Relaxed structures from a DFT study of As on P's site at the In core of the 30° Shockley partial in InP (F-43m)

They can include metastable forms and reference structures, such as a clean host or a free molecule. Learned potentials proposed many of the starting structures, and made any amorphous part.

The defect in the dipole's cell (AsIn288P287, charge +2), relaxed in r2SCAN:
576
Lattice="22.3452 -20.4671 0.9988 21.172 20.4671 -0.9253 0 0 16.707" pbc="T T T"
P 13.005 9.783 -0.401
P 27.511 9.782 -0.253
In 15.433 10.624 -0.279
In 29.906 10.644 -0.343
P 15.465 13.19 -0.26
In 17.967 3.835 -0.151
P 17.894 6.387 -0.226
P 25.14 6.374 -0.188
In 20.311 7.227 -0.188
In 27.539 7.232 -0.24
P 20.283 9.783 -0.21
In 22.695 10.629 -0.202
P 22.698 13.185 -0.169
In 17.89 14.039 -0.184
In 25.103 14.037 -0.201
P 22.807 2.966 -0.1
In 25.205 3.821 -0.116
P 17.959 16.601 -0.1
P 25.128 16.591 -0.121
In 20.387 17.469 -0.071
In 15.86 0.442 0.038
In 22.942 0.414 0.034
P 13.522 -0.479 0.141
In 20.7 -2.983 0.174
In 13.548 -3.032 0.293
In 27.976 -3 0.261
P 30.523 -7.24 0.401
P 32.975 -3.764 0.402
In 11.175 -6.563 0.482
In 32.944 -6.353 0.497
P 11.226 -4.049 0.493
P 8.737 -7.284 0.617
In 6.345 -3.006 0.735
In 35.418 -2.935 0.831
P 6.391 -0.443 0.867
In 4.058 0.469 0.983
P 42.943 -0.438 1.079
In 40.553 0.429 1.137
P 35.59 -0.387 1.232
P 4.407 3.003 1.24
In 6.86 3.831 1.303
P 6.92 6.387 1.421
In 35.923 3.914 1.518
P 9.973 -0.637 1.63
P 35.97 6.455 1.556
In 9.359 7.198 1.619
P 11.892 2.92 1.718
P 33.52 3.136 1.701
In 31.132 7.311 1.725
P 31.128 9.848 1.736
In 11.793 10.659 1.669
In 14.302 3.823 1.846
P 14.244 6.38 1.766
P 28.757 6.394 1.841
P 16.654 9.783 1.818
In 26.308 10.632 1.844
In 28.806 3.841 1.925
P 21.524 6.377 1.908
In 16.668 7.225 1.851
In 23.932 7.225 1.901
P 23.902 9.78 1.884
In 19.073 10.63 1.876
P 19.091 13.19 1.907
P 26.303 13.185 1.874
In 21.507 14.044 1.927
P 31.256 -0.458 2.033
P 19.184 2.975 1.959
P 26.419 2.969 1.977
In 21.594 3.822 1.98
P 21.564 16.602 2.013
In 23.977 17.469 1.992
P 24.161 -0.446 2.131
In 12.243 0.41 2.144
In 19.352 0.427 2.142
In 26.548 0.417 2.117
In 21.94 -16.616 2.239
P 16.951 -0.425 2.188
P 19.527 -17.481 2.282
P 22.004 -14.06 2.329
In 24.422 -13.211 2.339
In 21.991 -6.392 2.343
P 21.922 -3.838 2.269
In 17.102 -2.977 2.301
In 24.332 -2.997 2.282
In 33.496 0.669 2.332
In 17.206 -13.178 2.394
P 24.441 -10.653 2.372
P 17.201 -10.629 2.423
In 19.611 -9.787 2.374
In 26.863 -9.814 2.42
P 26.85 -7.253 2.391
P 19.58 -7.234 2.358
In 14.752 -6.396 2.447
P 14.709 -3.842 2.408
P 29.224 -3.849 2.373
In 31.637 -2.968 2.417
In 29.27 -6.411 2.469
In 9.96 -3.1 2.475
P 31.725 -10.692 2.566
In 12.373 -9.805 2.566
P 12.356 -7.26 2.608
P 34.163 -7.229 2.609
In 7.531 -6.435 2.714
In 36.596 -6.409 2.814
P 7.557 -3.885 2.773
In 7.821 0.429 2.799
P 36.66 -3.843 2.894
In 39.108 -3.01 2.997
P 2.971 -0.439 3.089
In 0.586 0.437 3.138
P 39.36 -0.457 3.208
In 36.977 0.385 3.299
P 8.134 2.928 3.376
P 37.1 2.965 3.553
In 10.592 3.721 3.746
P 10.583 6.306 3.73
In 34.772 7.289 3.66
In 32.375 3.998 3.823
P 32.347 6.521 3.803
In 12.999 7.205 3.836
P 13.005 9.781 3.775
In 29.92 10.669 3.837
In 27.548 7.245 3.932
P 27.522 9.797 3.924
In 15.431 10.626 3.895
P 15.458 13.192 3.91
P 15.526 2.97 3.972
P 30.039 2.971 3.988
In 17.951 3.817 4.031
P 17.887 6.374 3.952
P 25.149 6.381 3.989
In 20.304 7.224 3.989
P 20.284 9.782 3.967
In 22.697 10.635 3.974
P 22.713 13.195 4.007
In 17.884 14.035 3.997
In 25.122 14.054 3.976
P 22.815 2.971 4.077
In 25.212 3.827 4.058
P 17.948 16.595 4.087
P 25.187 16.615 4.054
In 20.371 17.461 4.111
P 27.74 -0.454 4.228
P 20.584 -0.436 4.221
In 15.662 0.426 4.239
In 22.975 0.421 4.215
In 30.122 0.396 4.165
P 23.131 -17.474 4.323
In 25.554 -16.612 4.334
In 18.323 -16.617 4.379
P 25.628 -14.056 4.431
In 20.802 -13.202 4.423
P 23.205 -7.242 4.438
In 18.378 -6.388 4.45
P 18.317 -3.836 4.383
P 25.559 -3.849 4.387
In 20.718 -2.987 4.353
In 27.973 -3.001 4.433
P 13.222 -0.433 4.369
P 18.391 -14.059 4.464
In 28.053 -13.213 4.501
P 20.812 -10.645 4.46
P 28.089 -10.65 4.519
In 16.003 -9.787 4.523
In 23.227 -9.8 4.457
P 15.975 -7.24 4.518
In 25.623 -6.407 4.467
In 13.475 -2.982 4.475
P 13.602 -10.642 4.62
In 30.516 -9.807 4.633
P 30.53 -7.23 4.573
P 32.987 -3.736 4.552
In 11.111 -6.35 4.669
In 32.947 -6.328 4.664
P 11.056 -3.762 4.686
P 8.73 -7.25 4.797
In 6.432 -2.999 4.903
In 35.457 -2.985 4.991
P 6.732 -0.44 4.993
In 4.287 0.428 5.129
In 33.598 0.661 5.142
P 42.892 -0.446 5.27
In 40.515 0.433 5.33
P 35.841 -0.476 5.427
P 4.443 2.982 5.406
In 6.883 3.814 5.46
P 6.931 6.377 5.584
In 35.963 3.919 5.652
P 35.984 6.458 5.729
In 9.363 7.199 5.787
In 11.793 10.661 5.841
P 11.84 2.886 5.925
P 33.58 3.109 5.875
P 14.229 6.357 5.947
In 31.134 7.309 5.904
P 31.128 9.846 5.916
In 14.272 3.792 6.035
In 28.812 3.839 6.049
P 28.758 6.394 6.014
In 16.656 7.212 6.026
P 16.648 9.775 5.991
In 26.304 10.628 6.018
P 19.188 2.976 6.133
P 21.524 6.378 6.083
In 23.931 7.226 6.073
P 23.899 9.78 6.06
In 19.069 10.625 6.052
P 19.092 13.186 6.082
P 26.296 13.179 6.056
In 21.508 14.043 6.1
P 31.495 -0.376 6.245
P 26.425 2.971 6.152
In 21.596 3.825 6.152
P 21.571 16.603 6.183
In 23.982 17.479 6.152
P 16.968 -0.434 6.286
P 24.169 -0.442 6.326
In 19.361 0.427 6.278
In 26.558 0.42 6.306
In 21.933 -16.61 6.415
P 19.52 -17.478 6.452
P 22.003 -14.054 6.505
In 24.419 -13.197 6.516
P 24.445 -10.64 6.547
P 19.582 -7.23 6.543
In 21.994 -6.39 6.524
P 14.709 -3.852 6.534
P 21.927 -3.835 6.455
P 29.259 -3.822 6.539
In 17.101 -2.984 6.457
In 24.337 -2.994 6.462
In 17.217 -13.174 6.564
P 17.206 -10.625 6.607
In 19.616 -9.784 6.554
In 26.868 -9.801 6.598
P 26.864 -7.238 6.566
In 14.757 -6.403 6.603
In 29.287 -6.39 6.639
In 31.673 -2.918 6.572
In 12.102 0.403 6.564
P 31.726 -10.691 6.739
In 12.372 -9.808 6.697
P 12.358 -7.265 6.696
P 34.16 -7.226 6.778
In 7.524 -6.447 6.907
In 9.925 -3.099 6.916
In 36.599 -6.428 6.998
P 7.526 -3.902 6.996
P 36.664 -3.864 7.083
In 39.104 -3.007 7.183
P 2.999 -0.426 7.184
In 7.678 0.446 7.226
In 0.606 0.438 7.267
P 39.358 -0.454 7.428
In 37.003 0.468 7.479
P 8.089 2.964 7.577
P 9.93 -0.627 7.74
P 37.124 3.013 7.724
In 34.769 7.313 7.819
In 10.559 3.74 7.942
In 32.359 3.943 7.939
P 10.573 6.319 7.908
P 13.005 9.783 7.948
P 32.362 6.479 7.971
In 12.995 7.208 8.012
In 29.906 10.645 8.017
P 15.553 2.976 8.145
P 17.892 6.388 8.128
In 27.539 7.232 8.103
P 20.282 9.784 8.144
P 27.51 9.783 8.1
In 15.434 10.618 8.073
P 15.468 13.183 8.09
P 30.015 3.007 8.159
In 17.965 3.837 8.202
In 25.206 3.825 8.227
P 25.14 6.377 8.165
In 20.309 7.229 8.164
In 22.694 10.631 8.15
P 22.697 13.186 8.186
In 17.891 14.036 8.174
In 25.102 14.038 8.153
P 25.128 16.592 8.234
In 30.191 0.463 8.275
P 22.808 2.968 8.253
P 17.962 16.599 8.265
In 20.39 17.467 8.288
P 20.541 -0.429 8.402
P 27.818 -0.44 8.391
In 15.857 0.443 8.391
In 22.944 0.417 8.392
P 23.138 -17.473 8.49
In 25.564 -16.614 8.493
In 20.702 -2.981 8.529
P 13.52 -0.479 8.494
In 18.359 -16.602 8.559
P 25.631 -14.057 8.596
P 18.401 -14.048 8.641
In 20.812 -13.195 8.602
P 20.821 -10.639 8.637
In 23.236 -9.793 8.635
P 23.217 -7.236 8.615
In 18.365 -6.382 8.628
In 25.634 -6.396 8.642
P 18.296 -3.827 8.561
P 25.581 -3.837 8.562
In 13.547 -3.032 8.647
In 27.999 -2.994 8.598
In 28.06 -13.225 8.667
P 28.089 -10.658 8.693
In 15.99 -9.779 8.698
P 15.956 -7.227 8.698
P 30.524 -7.236 8.749
P 32.967 -3.757 8.725
P 13.575 -10.608 8.793
In 30.514 -9.815 8.808
In 11.174 -6.562 8.837
In 32.944 -6.352 8.84
P 11.225 -4.049 8.847
P 8.736 -7.283 8.975
In 6.345 -3.004 9.089
In 35.418 -3.024 9.153
P 6.391 -0.442 9.223
In 4.058 0.469 9.342
P 42.958 -0.441 9.447
P 35.722 -0.455 9.511
In 40.573 0.432 9.509
P 4.406 3.003 9.594
In 6.859 3.83 9.657
In 35.992 3.947 9.819
P 6.919 6.387 9.774
In 33.56 0.676 9.942
P 35.977 6.476 9.892
P 9.973 -0.636 9.984
In 9.358 7.196 9.972
In 11.792 10.652 10.019
P 11.891 2.921 10.072
P 33.573 3.158 10.054
P 14.243 6.381 10.119
In 31.142 7.293 10.068
P 31.132 9.833 10.09
In 14.301 3.824 10.2
In 28.791 3.856 10.234
P 28.758 6.404 10.19
In 16.667 7.225 10.206
P 16.652 9.784 10.175
P 23.9 9.782 10.237
In 19.072 10.63 10.232
In 26.305 10.633 10.194
P 26.303 13.186 10.227
P 19.181 2.976 10.311
P 26.417 2.97 10.323
In 21.589 3.825 10.329
P 21.521 6.379 10.26
In 23.928 7.228 10.251
P 19.091 13.19 10.265
In 21.506 14.043 10.284
In 23.978 17.469 10.348
P 21.565 16.601 10.373
P 16.946 -0.425 10.541
P 24.186 -0.44 10.48
P 31.393 -0.433 10.452
In 12.243 0.41 10.497
In 19.345 0.428 10.493
In 26.579 0.421 10.454
P 19.537 -17.476 10.635
In 21.95 -16.611 10.593
P 21.932 -3.833 10.621
In 24.343 -2.992 10.633
P 22.008 -14.055 10.683
In 17.221 -13.169 10.737
In 24.427 -13.206 10.692
P 24.447 -10.646 10.725
In 19.617 -9.782 10.726
P 19.585 -7.229 10.711
P 26.86 -7.242 10.743
In 21.997 -6.388 10.695
P 29.249 -3.83 10.722
In 17.101 -2.977 10.654
P 17.205 -10.622 10.774
In 26.868 -9.806 10.772
In 14.752 -6.398 10.799
In 29.282 -6.402 10.818
P 14.707 -3.844 10.761
In 9.96 -3.1 10.829
In 31.678 -2.997 10.773
P 31.723 -10.694 10.918
In 12.374 -9.809 10.917
P 12.355 -7.263 10.961
P 34.159 -7.234 10.956
In 7.53 -6.432 11.069
P 7.557 -3.883 11.127
In 36.598 -6.432 11.166
P 36.651 -3.861 11.245
In 7.823 0.43 11.154
In 39.095 -3.012 11.352
P 2.971 -0.439 11.45
In 0.587 0.438 11.506
P 39.315 -0.448 11.564
In 36.973 0.504 11.592
P 8.134 2.929 11.729
P 37.114 3.036 11.899
In 34.781 7.279 12.01
In 10.592 3.721 12.1
P 10.583 6.306 12.083
P 32.359 6.481 12.148
P 13.004 9.781 12.128
In 32.32 3.957 12.157
In 13 7.205 12.19
In 29.92 10.666 12.185
P 15.525 2.97 12.326
P 29.987 3.006 12.339
P 17.886 6.374 12.307
P 25.145 6.384 12.338
In 20.303 7.223 12.343
In 27.541 7.249 12.28
P 20.284 9.781 12.321
P 27.521 9.8 12.275
In 15.429 10.628 12.253
In 22.697 10.634 12.328
P 15.453 13.196 12.273
In 25.123 14.053 12.329
P 22.81 2.971 12.424
In 17.95 3.817 12.384
In 25.203 3.832 12.402
P 22.713 13.193 12.361
In 17.88 14.038 12.351
P 17.939 16.602 12.442
P 25.189 16.614 12.409
In 30.128 0.47 12.509
In 20.366 17.464 12.466
P 27.775 -0.452 12.57
P 20.581 -0.437 12.566
In 15.66 0.426 12.592
In 22.97 0.421 12.553
P 23.131 -17.473 12.682
In 18.362 -16.593 12.733
In 25.554 -16.612 12.69
P 18.317 -3.838 12.735
P 25.571 -3.842 12.74
In 20.718 -2.988 12.704
P 13.221 -0.434 12.722
P 25.625 -14.057 12.785
P 18.395 -14.04 12.819
In 20.81 -13.193 12.778
P 20.816 -10.637 12.813
In 23.232 -9.794 12.81
P 23.21 -7.236 12.791
In 18.377 -6.39 12.802
In 25.629 -6.402 12.821
In 13.475 -2.983 12.828
In 27.989 -3.005 12.787
In 28.051 -13.217 12.854
P 28.083 -10.654 12.873
In 16.002 -9.791 12.875
P 15.973 -7.243 12.87
P 30.514 -7.244 12.93
P 32.951 -3.788 12.926
P 13.599 -10.652 12.971
In 30.51 -9.82 12.987
In 11.112 -6.353 13.023
In 32.936 -6.38 13.024
P 11.056 -3.764 13.04
P 8.731 -7.252 13.148
In 35.405 -3.08 13.339
In 6.433 -2.998 13.258
P 6.735 -0.439 13.347
In 4.292 0.428 13.485
P 42.86 -0.441 13.625
As 35.699 -0.452 13.709
In 40.477 0.441 13.692
P 4.445 2.981 13.761
In 6.884 3.814 13.815
P 6.931 6.376 13.937
In 35.982 3.926 14.03
P 35.975 6.461 14.092
In 9.363 7.197 14.142
In 33.484 0.705 14.249
In 31.134 7.3 14.248
In 11.793 10.653 14.199
P 11.841 2.886 14.279
P 33.548 3.184 14.253
P 14.229 6.358 14.301
P 16.648 9.776 14.348
P 31.129 9.838 14.259
In 14.273 3.793 14.389
In 28.774 3.862 14.43
P 21.524 6.376 14.436
P 28.75 6.407 14.364
In 16.656 7.213 14.381
In 23.931 7.224 14.429
P 23.9 9.778 14.413
In 19.069 10.626 14.405
In 26.305 10.626 14.372
P 19.092 13.187 14.434
P 26.297 13.178 14.41
P 19.189 2.975 14.485
P 26.402 2.969 14.497
In 21.596 3.823 14.505
In 21.508 14.043 14.453
P 21.57 16.603 14.533
In 23.983 17.478 14.504
P 16.968 -0.435 14.638
P 31.33 -0.449 14.637
In 19.362 0.426 14.628
In 26.536 0.419 14.637
P 24.153 -0.447 14.661
P 19.513 -17.473 14.817
In 21.932 -16.61 14.774
P 21.924 -3.838 14.806
In 17.1 -2.986 14.81
In 24.334 -2.998 14.813
P 21.999 -14.054 14.861
In 17.215 -13.173 14.924
In 24.416 -13.2 14.871
P 24.442 -10.643 14.902
In 19.613 -9.785 14.908
P 19.58 -7.232 14.896
P 26.856 -7.244 14.922
In 21.992 -6.393 14.876
P 14.708 -3.854 14.887
P 29.239 -3.835 14.907
In 12.104 0.403 14.918
P 17.201 -10.625 14.962
In 26.864 -9.807 14.954
P 12.358 -7.271 15.049
In 14.757 -6.406 14.957
In 29.278 -6.406 15.003
In 31.669 -3.004 14.978
P 31.725 -10.694 15.093
In 12.373 -9.815 15.052
P 34.158 -7.235 15.141
In 7.525 -6.448 15.258
P 7.527 -3.903 15.348
In 9.926 -3.1 15.269
In 36.592 -6.417 15.361
P 36.636 -3.846 15.455
In 39.083 -3.005 15.535
P 2.994 -0.426 15.533
In 0.599 0.437 15.613
In 7.681 0.447 15.58
P 39.279 -0.443 15.773
In 36.919 0.488 15.939
P 8.091 2.965 15.931
P 9.932 -0.628 16.094
P 37.1 3.031 16.112
In 34.764 7.305 16.198
In 10.561 3.741 16.296
P 10.574 6.32 16.263
P 32.345 6.5 16.327
In 32.312 3.971 16.374
In 12.996 7.209 16.368
P 15.556 2.975 16.499
P 29.977 3.006 16.511
P 27.727 -0.454 16.734
In 30.08 0.465 16.686
P 23.137 -17.476 16.845
In 25.563 -16.615 16.847
P 20.539 -0.432 16.752
In 18.344 -16.599 16.924
P 18.294 -3.829 16.914
P 25.563 -3.848 16.917
P 25.629 -14.059 16.95
P 18.393 -14.046 17.001
In 20.806 -13.197 16.959
In 28.059 -13.228 17.021
P 28.087 -10.662 17.047
P 20.816 -10.642 16.991
In 23.23 -9.799 16.99
P 23.208 -7.243 16.969
In 18.363 -6.384 16.982
In 25.624 -6.405 16.999
In 15.987 -9.782 17.056
P 15.954 -7.23 17.052
P 13.574 -10.614 17.151
In 30.514 -9.818 17.163
